DFT results

SiVN2F2 (space group No. 6); r2SCAN (remark: doubtful: it includes the strain energy of another functional's geometry); formation energy -1.91 eV/atom
In7P5As2 (space group C2), C2 order with 43% unlike pairs; PET-OMAD-S (machine-learned potential); formation energy -0.20 eV/atom
HfNbSn2S8 (space group Cm); vdW-DF-cx (remark: doubtful: it includes the strain energy of another functional's geometry); formation energy -0.97 eV/atom
Zn6PAs3 (space group No. 166); SevenNet-0 (machine-learned potential); formation energy -0.03 eV/atom
RuPdTi2Ge4 (space group No. 6); PBEsol; formation energy -0.41 eV/atom
Au3Ga3Bi2 (space group No. 25); PET-OMAD-S (machine-learned potential); formation energy 0.01 eV/atom
BaTaNO2 (space group No. 123); LDA (remark: doubtful: it includes the strain energy of another functional's geometry); formation energy -2.69 eV/atom
WVO4 (space group No. 14); PBE; formation energy -2.14 eV/atom